DFT results

Task: estimate the r2SCAN meta-GGA result for A15 V3Au in Pm-3n (-1.2% biaxial strain in the (001) plane).
Answer: lowest optical-branch frequency at the BZ center (negative for an imaginary mode) 76.87 1/cm